With PET-OMat-S (machine-learned potential), we obtain for Ge7C (space group Pmm2) (+1% equibiaxial strain in (010)) a strain energy of 2.028 meV/atom and a mean in-plane stress σ∥ (positive = tensile) of 1.560 GPa.